Calculated properties

* WMoSe4 [Pmmn], sheet, 1 layer: revPBE ionization energy 5.07 eV
* TaRhTe$_4$, sheet: DFT (PBE) work function 4.48 eV
* rhombohedral Sc$_2$Se$_2$Te [R$\bar{3}$m], sheet, 1 monolayer: r2SCAN meta-GGA ionization energy 6.04 eV
* monoclinic Bi$_2$InSbTe$_6$ [Pm], sheet, 1 monolayer: PBE+D3(BJ) energy of formation -0.11 eV/atom